DFT results

## SiOCH, modeled as methylated amorphous SiO₂ with 2.8 Si-CH₃ and 1.4 OH per nm², H2 adsorbed on a full inhibitor layer of (diethylamino)trimethylsilane (bound by SiMe3(NEt2) + H* → SiC3H9* + C4H11N; 0.7 per nm²), surface cell area 1.45 nm²
optB88-vdW//r²SCAN+rVV10 results
remark: r2SCAN+rVV10 missed its lab check on layers' densities and losses; one patch of a glass that a learned potential made; the slab may have a lower form
molecular E_ads, negative for exothermic adsorption: -0.11 eV